Simulation summary

Task: estimate the r2SCAN result for Be9C3N2 [I-4m2].
Answer: K_0 203 GPa

Task: estimate the the study of a defect (r²SCAN, along one configuration coordinate) result for sulfur-site phosphorus in sodium lithium aluminum sulfide NaLi2AlS3 [Pnma].
Answer: acceptor emission bandwidth at RT 0.50 eV and Huang–Rhys parameter S of the defect center 16.2

Task: estimate the RPBE result for the (0001) facet of palladium vanadium molybdenum nitride Pd4VMo7N6 [P-6m2] (slab: large).
Answer: RPBE adsorption energy of H -0.14 eV, RPBE adsorption energy of S -0.83 eV and RPBE adsorption energy difference E_ads(H) − E_ads(S) 0.70 eV

Task: estimate the r2SCAN result for a neutral oxygen vacancy defect in dysprosium thulium oxide DyTm3O6 [Ibca] (O-rich limit).
Answer: formation energy 7.2 eV

Q: What does r2SCAN give for Mg2RuRh intermetallic [I4/mmm]?
A: The modulus of rigidity is 42 GPa and the E is 114 GPa.

Task: estimate the r2SCAN result for Ba5Si4O8Cl10 [P-3m1].
Answer: K_0 27 GPa

Q: What does r²SCAN+U+rVV10 give for RbFe(SeO3)2 [R-3]?
A: The maximum atomic magnetic moment μ_max is 4.04 μB, the net magnetization is 0.00 T and the ferromagnetic stabilization energy relative to the lowest competing magnetic order is -12 meV per magnetic atom.

Task: estimate the r2SCAN result for the silver tantalum sulfide AgTa4S8 [P3m1].
Answer: calculated band gap 0.0 eV

Q: What does r2SCAN give for CuNbO4 [P2/c]?
A: The modulus of rigidity is 66 GPa and the E is 170 GPa.

Q: What does r2SCAN give for MgNi intermetallic [Cmcm]?
A: The average volume per atom is 15 Å3/atom.

Q: What does PBEsol give for FeCoGa6 intermetallic [Cmmm]?
A: The K_0 is 116 GPa.

Q: What does r2SCAN give for the (110) facet of columbite-type magnesium niobate?
A: The surface formation energy is 1.1 J/m^2.

Task: estimate the r2SCAN result for Zr3PS4 [R-3m].
Answer: average volume per atom 22 Å3/atom

Task: estimate the DD-RSH-CAM with spin-orbit coupling result for valentinite (antimony(III) oxide).
Answer: calculated E_g^dir − E_g (DD-RSH-CAM) 0.00 eV

Task: estimate the r²SCAN+U result for the strontium chromium oxide Sr3CrO5 [P4/ncc].
Answer: maximum atomic magnetic moment μ_max 1.50 μB, net magnetization 0.00 T and ferromagnetic stabilization energy relative to the lowest competing magnetic order -1 meV per magnetic atom

Q: What does HSEsol give for the gold aluminum tin telluride AuAl31Sn16Te16 [P2]?
A: The average volume per atom is 29 Å3/atom.

Task: estimate the r2SCAN result for Lu3Si6N11 [P4bm].
Answer: calculated density 6.05 g cm⁻³, E_compound − E_competing phases 28 meV/atom and energy of cohesion 6.17 eV atom⁻¹

Q: What does r²SCAN+rVV10 give for half-Heusler LiMgSb?
A: The calculated density is 3.52 g cm⁻³, the E_compound − E_competing phases is -87 meV/atom and the energy of cohesion is 2.76 eV atom⁻¹.

Task: estimate the r2SCAN result for silver thioantimonite (Ag3SbS3) [P212121].
Answer: magnetic moment 0.0 Bohr magnetons per atom

Q: What does r2SCAN give for HoRh2P2 [P4/nmm] (remark: 4f moments left out)?
A: The magnetic moment is 0.0 Bohr magnetons per atom.

Q: What does r2SCAN give for the zirconium titanium boride ZrTiB4 [P6/mmm]?
A: The K_0 is 250 GPa.

Task: estimate the r²SCAN+rVV10 result for TiGe2O6 [P42/mnm].
Answer: energy separation to the next conduction band at the CBM 1.23 eV, minimum splitting between the top two valence bands near the VBM 0.41 eV, effective hole mass m_h* along the direction of smallest mass 1.43 mₑ, largest principal effective mass of holes 1.99 mₑ, absolute VBM offset between spin channels 0.00 eV and VB1–VB2 splitting at the VBM 0.68 eV

Q: What does HSE06 give for CsRbSrSnO4 [I-4]?
A: The average volume per atom is 23 Å3/atom.

Q: What does r²SCANh give for the yttrium iron oxide Y3FeO6 [Cmc21]?
A: The calculated direct gap E_g^dir is 4.22 eV, the calculated energy gap including spin-orbit interaction is 3.85 eV, the calculated density is 5.25 g cm⁻³ and the E_compound − E_competing phases is 11 meV/atom.